Simulation summary

In2Ga3AsSb4 (Imm2)
functional: PBEsol
mean atomic volume: 30 Å3/atom

tetragonal CaMg2CdTe2Se2 (I4/mmm)
functional: r2SCANh
mean atomic volume: 26 Å3/atom